First-principles data

SnAu5 (R32), uniaxial strain ε = -0.75% along [0001]
functional: CHGNet 0.3.0 (machine-learned potential)
remark: without LO-TO splitting
highest-frequency Γ mode without LO–TO splitting: 60 cm^-1